Simulation summary

Q: What does PBEsol give for TaIr6Ni2 (C2/m, monoclinic)?
A: The density of states N(E) averaged over approximately EF ± 0.2 eV is 1.057 states/eV per atom.